DFT results

According to r2SCAN, a (10-10)-oriented surface of hexagonal nickel antimonide (3.4 Å film) (remark: doubtful: it includes the strain energy of another functional's geometry) has a surface formation energy of 0.88 J m⁻².
At the r2SCAN level, tetragonal Th4O4SeS3 (I4mm) shows an E_f of -3.33 eV/atom.